Simulation summary

the reaction RuO(cymene)* → RuO* + cymene* on Ru(10-15), cymene: p-cymene; harmonic transition-state theory on RPBE//rev-vdW-DF2; log10(k_rev/s⁻¹) at 300 °C, per site at unit coverages: 8.8
reaction Al(C2H5)2* + ZrF4* → Al(C2H5)2F* + ZrF3* on Al-terminated D023-ZrAl3(110); harmonic transition-state theory on optB88-vdW//rev-vdW-DF2 (remark: the same calculation in rev-vdW-DF2 missed its lab check on barriers; a reactant or product has no intact minimum); log10(k_rev/s⁻¹) at 300 °C, per site at unit coverages: 10.6
the reaction CuI* → Cu* + I* on Al-terminated θ-CuAl2(001) precovered with 15.7 Al per nm², 1.46 nm² cell; harmonic transition-state theory on r²SCAN+rVV10//rev-vdW-DF2 (remark: the same calculation in rev-vdW-DF2 missed its lab check on clean surfaces' barriers; the surface itself rearranges; an adsorbed state may be short-lived); log10(k_rev/s⁻¹) at 300 °C, per site at unit coverages: 10.9
*CH3OH → *CH2OH + *H on Mo(110) predosed with iodine to 6.2 atoms nm⁻², surface cell area 1.12 nm²; harmonic transition-state theory on RPBE//rev-vdW-DF2; log10(k_rev/s⁻¹) at 300 °C, per site at unit coverages: 5.1; base-10 logarithm of the reaction probability per incident gas molecule at 300 °C, if not blocked by the layer: -18.9